At the scalar-relativistic ωB97M-V level, a neutral S atom interacting with a neutral Ir atom in vacuum (lowest electronic state found, relative to the separated-atom limit) (remark: not checked against measurements; lacks spin-orbit coupling, which matters here) shows an interatomic potential at 1 Å of 124.6 eV, an interatomic potential at 1.1 Å of 75.87 eV, an interatomic potential at 1.2 Å of 45.23 eV, an interatomic potential at 1.3 Å of 25.99 eV, an interatomic potential at 1.4 Å of 13.83 eV and an interatomic potential at 1.5 Å of 6.159 eV.
At the scalar-relativistic MP2 level, an isolated pair of neutral Ru and Bi atoms (lowest electronic state found, relative to the separate atoms) (remark: not checked against measurements; lacks spin-orbit coupling, which matters here) shows an interatomic potential at 2.4 Å of -1.457 eV.
According to scalar-relativistic PBE0, a neutral Ru atom interacting with a neutral Sn atom in vacuum (lowest electronic state found, relative to the separated-atom limit) (remark: not checked against measurements) has an interatomic potential at 0.8 Å of 605.9 eV, an interatomic potential at 0.9 Å of 377.0 eV, an interatomic potential at 1 Å of 243.3 eV, an interatomic potential at 1.1 Å of 159.0 eV, an interatomic potential at 1.2 Å of 104.2 eV and an interatomic potential at 1.3 Å of 67.74 eV.
According to scalar-relativistic PBE0, an isolated pair of neutral Cr and Au atoms (lowest electronic state found, relative to the separate atoms) (remark: not checked against measurements) has an interatomic potential at 0.7 Å of 736.0 eV, an interatomic potential at 0.8 Å of 424.9 eV, an interatomic potential at 0.9 Å of 255.0 eV, an interatomic potential at 1 Å of 157.4 eV, an interatomic potential at 1.1 Å of 99.07 eV and an interatomic potential at 1.2 Å of 63.66 eV.
According to scalar-relativistic CCSD(T), a neutral Fe atom interacting with a neutral Au atom in vacuum (lowest electronic state found, relative to the separated-atom limit) (remark: not checked against measurements) has an interatomic potential at 1.4 Å of 27.17 eV, an interatomic potential at 1.5 Å of 17.17 eV, an interatomic potential at 1.6 Å of 10.25 eV, an interatomic potential at 1.8 Å of 2.763 eV, an interatomic potential at 2 Å of -0.390 eV and an interatomic potential at 2.2 Å of -1.587 eV.
At the scalar-relativistic r2SCAN level, a neutral Li atom interacting with a neutral Re atom in vacuum (lowest electronic state found, relative to the separated-atom limit) (remark: not checked against measurements; lacks spin-orbit coupling, which matters here) shows an interatomic potential at 0.7 Å of 122.5 eV, an interatomic potential at 0.8 Å of 74.70 eV, an interatomic potential at 0.9 Å of 46.07 eV, an interatomic potential at 1 Å of 28.69 eV, an interatomic potential at 1.1 Å of 18.27 eV and an interatomic potential at 1.2 Å of 11.96 eV.
According to scalar-relativistic ωB97M-V, an isolated pair of neutral Na and Pt atoms (lowest electronic state found, relative to the separate atoms) (remark: not checked against measurements; lacks spin-orbit coupling, which matters here) has an interatomic potential at 0.9 Å of 157.8 eV, an interatomic potential at 1 Å of 99.41 eV, an interatomic potential at 1.1 Å of 62.90 eV, an interatomic potential at 1.2 Å of 39.99 eV, an interatomic potential at 1.3 Å of 25.07 eV and an interatomic potential at 1.4 Å of 15.65 eV.
At the scalar-relativistic r2SCAN level, a neutral Ni atom interacting with a neutral Tl atom in vacuum (lowest electronic state found, relative to the separated-atom limit) (remark: not checked against measurements; lacks spin-orbit coupling, which matters here) shows an interatomic potential at 1.6 Å of 11.08 eV, an interatomic potential at 1.8 Å of 3.183 eV, an interatomic potential at 2 Å of 0.015 eV and an interatomic potential at 2.2 Å of -1.515 eV.